initially bare rutile SnO2(110), after replacing 2.3 O per nm² by S, 1.29 nm^2 surface supercell
functional: HSE06//r²SCAN+rVV10
remark: sensitive to the slab's thickness
highest occupied state of the slab's upper half relative to the vacuum level: -7.65 eV
lowest unoccupied eigenvalue of the upper half of the slab, aligned to the vacuum level: -6.26 eV

monoclinic ZrO2, space group P21/c, doped with erbium (6.25% of cation sites) and containing 1.56% compensating oxygen vacancies, epitaxially strained to the (001) plane of the polar phase at -2% biaxial strain, in its own lowest-energy orientation, single Zr30Er2O63 SQS
functional: HSE06 on r²SCAN+rVV10 geometries
remark: not checked against measurements; 4f levels left out
ΔE_HOMO relative to the polar Pca2_1 film, aligned at the anions: -0.14 eV
ΔE_CBM vs polar Pca21 film (anion alignment): 0.17 eV

amorphous Co65W35, melt-quenched, begun with parallel moments
functional: PBEsol
remark: not fully relaxed; a learned potential made the glass
DOS at E_F: 1.2 states/(eV atom)

Si-H bond cleavage in Si(GeH3)3-H, a SiGe cluster model, by aqueous acid hydrolysis with H3O⁺, 3 extra explicit H2O, [etchant] = 1 M, direct route, no adduct
functional: ωB97M-V/C-PCM//B3LYP-D4
remark: this method missed its lab check; probably too high, as the hydronium must stay beside the bond
G_rel of the reactant complex (RC) at 25 °C, with the infinitely separated reactants set to zero: 60.9 kJ/mol
ΔG‡ vs. separated reactants (Si–O formation, Si–H cleavage, 3 H transfers, 25 °C): 158.6 kJ/mol
product-complex free energy at 25 °C, referenced to the free reactants: 12.2 kJ/mol

BaSnO3 [Pm-3m], cleavage on the (100) plane, cubic perovskite structure, cut between atomic planes 2.07 Å apart, with Ba and O outermost on one side and Sn and O on the other
functional: r2SCAN
decohesion energy without relaxation at a separation of 0.15 Å beyond the equilibrium interplanar spacing: 0.109 J m-2
decohesion energy without relaxation at a separation of 0.3 Å beyond the equilibrium interplanar spacing: 0.346 J m-2
decohesion energy without relaxation at a separation of 0.41 Å beyond the equilibrium interplanar spacing: 0.550 J m-2
decohesion energy without relaxation at a separation of 0.45 Å beyond the equilibrium interplanar spacing: 0.625 J m-2
decohesion energy without relaxation at a separation of 0.6 Å beyond the equilibrium interplanar spacing: 0.900 J m-2
decohesion energy without relaxation at a separation of 0.8 Å beyond the equilibrium interplanar spacing: 1.229 J m-2

reaction HfCp2Cl* → HfCpCl* + (Cp)* on Hf/N-terminated HfN(100)
functional: optB88-vdW//rev-vdW-DF2
remark: the same calculation in rev-vdW-DF2 missed its lab check
E_a from the adsorbed reactant: 0.06 eV

anion-site S-doped P21/c monoclinic HfO2 at 6.25% of anion sites, variable-cell relaxation to zero stress, Hf32O60S4 supercell
functional: r²SCAN+rVV10
cell angle beta: 98.6 deg
volume per cation site: 34.87 Å³

interstitial O in amorphous InGaZnO4 of low density (4.75 g/cm³), at a site where it rests at charge 0 as a peroxide ion, with O bonded to Zn at 1.92 Å, In at 2.20 Å, and O bonded to In at 2.14 Å, In at 2.31 Å
functional: HSE06 (relaxed in HSE06)
remark: a learned potential made the glass; not checked against measurements, and a related check on crystals missed; one site in one model; includes a lasting rearrangement of the glass
E_CBM - E(2-/-): 1.39 eV
E(2-/0) - E_VBM: 1.96 eV
E(2-/-) - E_VBM: 1.42 eV

fluorinated monoclinic HfO2(-111) surface with 18.3 F atoms per nm², recoil ejection of O from the surface, O atom 2.94 Å below the topmost atom, with 4 O-Hf bonds to the surface, recoil along the outward surface normal, 1.31 nm² cell, 0 K
functional: RPBE on r²SCAN geometries
remark: not checked against measurements
energy required to fully detach neutral O without re-optimisation of any atomic positions: 8.66 eV

adsorbate-free wurtzite ZnO(10-10), ligand transfer O* + GeF4 → O-GeF3* + F*, which hands F to a top Zn atom (originally bonded to 3 O), 1.34 nm^2 surface supercell
functional: rev-vdW-DF2//r²SCAN+rVV10
remark: not checked against measurements; a higher saddle may lie on the way; the saddle covers only a later part of the step; the saddle covers only part of the step
reverse reaction barrier: 0.41 eV

boron nitride (BN) [F-43m], mode I cleavage on (100), split across an interplanar gap of 0.90 Å, exposing boron on one face and nitrogen on the opposite face
functional: r2SCAN
maximum atomic moment m_max at a rigid cleavage opening of 0.8 Å: 0.22 μ_B
maximum atomic moment m_max at a rigid cleavage opening of 1.05 Å: 0.33 μ_B
maximum atomic moment m_max at a rigid cleavage opening of 1.4 Å: 0.25 μ_B
maximum atomic moment m_max at a rigid cleavage opening of 1.9 Å: 0.33 μ_B
maximum atomic moment m_max at a rigid cleavage opening of 2.6 Å: 0.25 μ_B
maximum atomic moment m_max at a rigid cleavage opening of 3.6 Å: 0.24 μ_B

dissociation of Ir(cyclo[C(CH2)CHCHCHCH])(COD)* into Ir(COD)* and cyclo[C(CH2)CHCHCHCH]* on the Ir(211) surface, cod: 1,5-cyclooctadiene
functional: harmonic transition-state theory on RPBE//rev-vdW-DF2
remark: an adsorbate's ring lies on the surface, and has nearly left its metal
log10 k_fwd (s⁻¹) at 200 °C: 10.9
log10 k_fwd (s⁻¹) at 300 °C: 11.3
log10 k_fwd (s⁻¹) at 400 °C: 11.6

the gas-phase protolysis IrF6 + PH3 → Ir(PH2)F5 + HF
functional: ωB97M-V//ωB97X-D3(BJ)
remark: this method missed its lab check on activation energies; strong spin-orbit coupling is left out
transition-state enthalpy at 298 K relative to the separated reactants, quartet path, step 2 of 2: 8.2 kJ/mol

OH-covered a-SiO2 with 4.1 OH sites per nm², reaction O-H* + O-Pd(hfac)* → (O)2Pd* + Hhfac (later ligand exchange; following O-H* + Pd(hfac)2 → O-Pd(hfac)* + Hhfac; the grafted Pd is bonded to one O and one OH of the surface), slab area 1.45 nm² per cell
functional: rev-vdW-DF2//r²SCAN+rVV10
remark: not checked against measurements; may be largely strain; one patch of a glass that a learned potential made
reaction energy ΔE with the products at infinite separation: 3.20 eV
ΔE_rxn to the adsorbed products, prior to product desorption: 1.20 eV
desorption energy of the gaseous byproduct: 2.01 eV

N on O's site near the interface of amorphous SiO2 on amorphous InGaZnO4, 0.8 Å into the amorphous InGaZnO4 from interface 1, at a site bonded to 1 Ga + 1 In + 1 Si
functional: r2SCAN
remark: one site in one model; includes a wider rearrangement of the stack; not converged with the cell's size; an unsure charge correction; the same calculation in HSE06 missed its lab check
effective U for charge state +4: -0.84 eV
effective U for charge state +3: 0.42 eV

nitrogen on the oxygen site near the interface of SiO2 on polar-face GaN, interface 2 between GaN (N face, (000-1)) and amorphous SiO2, 6.0 Å into the SiO2, 2 Si nearest neighbours
functional: TASK
remark: one site in one model; a metastable level in HSE06; includes a wider rearrangement of the stack; not converged with the cell's size; the same calculation in HSE06 missed its lab check
thermodynamic charge transition level ε(+2/+1) referenced to the GaN valence band maximum: 1.10 eV